{"compound": "chlorinated (-111) surface of monoclinic HfO2 with terminal and bridging Cl coverages of 2.3 and 6.9 nm⁻², respectively", "system": "RuO4 adsorbed, 1.31 nm² cell", "method": "transition-state theory on r²SCAN+rVV10", "remark": "not checked against measurements; includes the strain of a crowded layer", "Arrhenius activation energy of molecular desorption (250 °C) [eV]": 0.26, "log10 of the prefactor of molecular desorption in s⁻¹ (250 °C)": 15.0, "log10 of the rate constant of molecular desorption in s⁻¹ (150 °C)": 11.9, "log10 of the rate constant of molecular desorption in s⁻¹ (250 °C)": 12.5, "log10 of the rate constant of molecular desorption in s⁻¹ (350 °C)": 12.9, "log10 of the rate constant of molecular desorption in s⁻¹ (450 °C)": 13.2}
{"compound": "(2×2)-O/Ru(0001) with 1/4 ML of O at hcp sites", "system": "bis(ethylcyclopentadienyl)ruthenium adsorbed on a full inhibitor layer of (dimethylamino)trimethylsilane (bound by SiMe3(NMe2) → SiC3H9* + C2H6N*; 1.1 per nm²), less one molecule per cell,, 1.76 nm² cell", "method": "transition-state theory on rev-vdW-DF2//r²SCAN+rVV10", "remark": "not checked against measurements; with estimated vibrations", "Arrhenius activation energy of molecular desorption (250 °C) [eV]": 1.28, "log10 of the rate constant of molecular desorption in s⁻¹ (150 °C)": 2.0, "log10 of the rate constant of molecular desorption in s⁻¹ (250 °C)": 5.0, "log10 of the rate constant of molecular desorption in s⁻¹ (350 °C)": 6.9}
{"compound": "bare TiN(100)", "system": "RuO4 adsorbed on a full inhibitor layer of benzaldehyde (bound by benzaldehyde → benzaldehyde*; 2.2 per nm²), 1.78 nm² cell", "method": "transition-state theory on r²SCAN+rVV10", "remark": "not checked against measurements; with estimated vibrations", "Arrhenius activation energy of molecular desorption (250 °C) [eV]": 6.32, "log10 of the prefactor of molecular desorption in s⁻¹ (250 °C)": 17.8, "log10 of the rate constant of molecular desorption in s⁻¹ (150 °C)": -57.5, "log10 of the rate constant of molecular desorption in s⁻¹ (250 °C)": -43.1, "log10 of the rate constant of molecular desorption in s⁻¹ (350 °C)": -33.3}